Simulation summary

- zincblende InP [F-43m, cubic], C–H defect pair (C_P–H_i): HSE06 binding energy (positive if they attract) (Fermi level at the valence band's top) 1.37 eV, binding energy (positive if they attract) (Fermi level at mid-gap) 1.37 eV, binding energy (positive if they attract) (Fermi level at the conduction band's bottom) 1.32 eV, binding energy (positive if they attract) (between neutral defects) 2.72 eV
- (11-1) Cu2CdSnTe3S surface [Cm, monoclinic], outermost layer half a layer of Cd, subsurface Te, from the bulk band edges: r²SCAN+rVV10 electron affinity 4.2 eV